First-principles data

## CoCl₂* on Co/Si-terminated CoSi(100) precovered with 20.5 Co*/nm², lateral cell area: 1.17 nm²
rev-vdW-DF2 results
remark: it may split as it lands
shortest Co-Co bond length at the adsorbate/surface interface: 2.32 Å
nearest-neighbour Cl_ads–Co_surf distance: 2.26 Å
longest Co-Cl bond length in the adsorbate: 2.33 Å